amorphous HfO2 surface bearing 6.7 OH groups per nm², HfI4 adsorbed on a full inhibitor layer of bis(dimethylamino)dimethylsilane (bound by SiMe2(NMe2)2 + H* → SiC4H12N* + C2H7N; 1.7 per nm²), A = 1.19 nm² per cell by r2SCAN+rVV10 (remark: one patch of a glass that a learned potential made) -> minimum I(molecule)–O(surface) distance 3.34 Å, Hf height of the precursor above the pristine layer's top heavy atom 0.5 Å, net Bader charge on the adsorbed molecule 0.05 e